First-principles data

zinc hexafluorosilicate (Fm$\bar{3}$m) / HSE / energy of formation -3.00 eV/atom
Hf$_{5}$AlC$_{2}$ (P$\bar{6}$m2) / SCAN / theoretical band gap 0.00 eV